Computed values

Crystal  Space group  System  Functional  Remark  Result  measured
Ba6Au3Sb2As  Immm  -  MGGAC  -  computed band gap 1.0 eV  -
NiPt3Ag5  Imm2, No. 44  -  EAM (force field)  -  B_0 147 GPa  -
BaY3Ru  P63/mmc, No. 194  -  r2SCAN+rVV10+SOC  doubtful: it includes the strain energy of another functional's geometry  E_f -0.2 eV per atom  -
TiNi2ZnAl4  I4/mmm  Nb substituting for Ti, 1 in 4  DFT (PBEsol)  doubtful: it relaxed to a cell whose proportions differ from the given one's by over 8%  substitutional energy 0.0 eV  -
BaPdSiGe2  I4mm, No. 107  (100) facet, t_film = 9.0 Å  r2SCAN+SOC  doubtful: it includes the strain energy of another functional's geometry  γ_surf 0.8 J/m²  -
Cu2HgSiSeTe3  Cm  In substituting for Hg, 1 in 4  r2SCAN meta-GGA  -  substitutional energy 0.1 eV  -
NaLiH2S2  C2, No. 5  S-site I (I_S), site fraction 1/8  HSE06 hybrid DFT  -  computed electronic gap between occupied and empty levels 0.000 eV  -
TiP2O6F2  P-3m1, No. 164  2D sheet, 3-layer-thick film  DFT-LDA  -  electron affinity χ 5.6 eV  -
D022 NbPd3  I4/mmm, No. 139  Pd-site Li (Li_Pd) (site 2 of 2), site fraction 1/27  SevenNet-l3i5 (machine-learned potential)  -  substitutional energy 0.6 eV  -
Ta3ReS6Se2  Cm, No. 8  -  MS0  -  near-Fermi-level density of states (DOS, window half-width ≈ 0.4 eV) 0.340 states/eV per atom  -
Ca2Nb2O7  C2/m, No. 12  Ca-site Na (Na_Ca), site fraction 1/6  r2SCAN+D3(BJ)  -  computed widest gap in the density of states around E_F 4.445 eV; computed electronic gap between occupied and empty levels 0.000 eV  undoped Ca2Nb2O7 (phase not stated): band gap 4.3 eV (powder)
Hf3ZrS5Te3  Pm, No. 6  neutral Hf monovacancy (V_Hf) (4-fold site), calculated in a cell of 24 atoms  r2SCAN+D3(BJ)  -  computed electronic gap between occupied and empty levels 0.058 eV  -
spinel ZnGa2O4  Fd-3m, No. 227  Zn-site Hf (Hf_Zn), site fraction 1/8  r2SCAN meta-GGA  doubtful  substitutional energy 0.0 eV  -
MgNi2Cu3  P6/mmm, No. 191  -  MS-PBEl  -  near-Fermi-level density of states (DOS, window half-width ≈ 0.4 eV) 0.725 states/eV per atom  -
Cd2ZnTe3  Cc, No. 9  (010) facet, t_film = 20.2 Å  WC  -  computed direct gap E_g,dir 1.179 eV  -
Ti4CoAg  P4/mmm, No. 123  neutral Ti monovacancy (V_Ti) (13-fold site), 24-atom supercell, referenced to the pure elements  DFT (PBEsol)  -  formation enthalpy 3.5 eV  -
B2 CoFe  -  Fe-site Sb (Sb_Fe), site fraction 1/16  r2SCAN meta-GGA  -  near-Fermi-level density of states (DOS, window half-width ≈ 0.4 eV) 0.448 states/eV per atom; degree of spin polarisation around E_F -40.47 %; total magnetic moment per cell 74.11 Bohr magnetons; largest on-site spin moment 3.137 Bohr magnetons  -
Ca3AgIn2  P4/mmm, No. 123  (110) facet, t_film = 10.5 Å  DFT (PBEsol)  -  computed band gap 0.0 eV  -
LaBr3  -  film with its surfaces parallel to the (0001) planes, around 11 angstroms thick, outermost bromine swapped out for chlorine  HSE06 hybrid DFT  -  ionisation energy 6.9 eV  -
MnPtCu2  P4/mmm  Zn substituting for Pt, 1 in 8  r2SCAN meta-GGA  -  substitutional energy 1.5 eV  -
ordered Mn3Si0.25Ge0.75  Pm-3m, No. 221  -  MACE-MPA-0 (machine-learned potential)  -  E_f -0.1 eV per atom  -
La4PoTe3  Pm-3m, No. 221  neutral Te monovacancy (V_Te), calculated in a cell of 32 atoms  r2SCAN+SOC  -  near-Fermi-level density of states (DOS, window half-width ≈ 0.4 eV) 0.738 states/eV per atom  -
corundum-type V2O3  -  -  rVV10  -  near-Fermi-level density of states (DOS, window half-width ≈ 0.4 eV) 0.743 states/eV per atom; degree of spin polarisation around E_F 49.08 %; largest on-site spin moment 1.138 Bohr magnetons  ordered moment 1.2 μB (for V)
WMoSTe3  Cm, No. 8  W-site Cr (Cr_W), site fraction 1/4  r2SCAN+rVV10  -  lattice parameter a 6.874 Å; b 27.80 Å; cell length c 3.438 Å; doped-site bond distance d_avg, averaged over the 6 nearest neighbours 2.631 Å; relative change in volume per atom -0.670 %  -